First-principles data

compound & symmetry & functional & result \\
\hline
rhombohedral NiSc$_2$TiO$_6$ & R3, no. 146 & r²SCAN+U shifted to the HSE06 gap & photon energy hν at the 1 per micron onset of direct absorption 4.66 eV; calculated energy difference ΔE (absorption onset minus band gap) 0.05 eV; photon energy hν at the 10 per micron onset of direct absorption 4.78 eV; 589 nm absorption coefficient due to k-conserving transitions 0.00 per μm; ideal PCE at 0.5 μm absorber thickness (direct transitions only) 0.0 % \\
hexagonal Ta$_2$Te$_3$S & P$\bar{6}$m2, no. 187 & r²SCAN+rVV10 & total spin magnetization with SOC 0.24 μB per formula unit \\
orthorhombic Ti$_3$GaB$_4$ & Pmmm, no. 47 & r2SCAN meta-GGA & electric field gradient (EFG) V$_{zz}$ at gallium nuclei 2.05 ×10²¹ V/m²; asymmetry parameter of the electric field gradient at Ga 0.00; magnitude of the Ga quadrupole coupling constant 8.48 MHz; position of the highest-frequency peak in the gallium NQR spectrum 4.24 MHz \\
Ti3NbC & C2/m & r2SCAN meta-GGA & d$_{NN}$(Ti–C) 2.10 Å; first-neighbor distance r(Nb–Nb) 2.60 Å \\
trigonal FrPtAtO$_6$ & P312, no. 149 & r2SCAN meta-GGA & magnitude of the O quadrupole coupling constant 9.17 MHz; position of the highest-frequency peak in the oxygen NQR spectrum 2.59 MHz \\
tetragonal TiTaNb$_2$ & P4/mmm, no. 123 & r2SCAN meta-GGA & modulus of rigidity (G) 30.9 GPa; Young's modulus 86.7 GPa; transverse contraction ratio 0.40; D$_{calc}$ 9.68 g/cc; K 147 GPa; Ranganathan–Ostoja-Starzewski anisotropy index 0.09 \\
Ac2O2Te & I4/mmm & r2SCAN meta-GGA & electric field gradient (EFG) V$_{zz}$ at actinium nuclei 22.7 ×10²¹ V/m²; asymmetry parameter of the electric field gradient at Ac 0.00; electric field gradient (EFG) V$_{zz}$ at oxygen nuclei 0.59 ×10²¹ V/m²; asymmetry parameter of the electric field gradient at O 0.00; magnitude of the O quadrupole coupling constant 0.367 MHz; position of the highest-frequency peak in the oxygen NQR spectrum 0.110 MHz \\
cubic La$_2$AuGe & Fm$\bar{3}$m, no. 225 & r2SCAN meta-GGA & calculated band-gap energy (incl. SOC) 0.00 eV \\
LaPt5Ga2 & Immm & r2SCAN meta-GGA & La 5d contribution to N(E$_F$) in states per eV per La atom 0.67; La 4f contribution to N(E$_F$) in states per eV per La atom 0.067; Pt 5d contribution to N(E$_F$) in states per eV per Pt atom 0.28; Ga 4s contribution to N(E$_F$) in states per eV per Ga atom 0.062; Ga 4p contribution to N(E$_F$) in states per eV per Ga atom 0.36 \\
orthorhombic CsMg$_2$Zn$_2$P$_3$ & Pmmm, no. 47 & r2SCAN meta-GGA & d$_{NN}$(Zn–P) 2.40 Å; d$_{NN}$(Mg–P) 2.51 Å; d$_{NN}$(Cs–P) 3.81 Å \\
orthorhombic Ga$_2$MoO$_4$(SeO$_3$)$_2$ & Pnma, no. 62 & r²SCAN shifted to the HSE06 gap & refractive index n along [100] at λ = 589 nm 1.91; refractive index along the b axis at 589 nm 2.08; refractive index n$_c$ at 589 nm 1.94 \\
orthorhombic NaAgSnBr$_4$ & Imma, no. 74 & r²SCAN+rVV10 & energy offset between the first and second valence bands 0.04 eV \\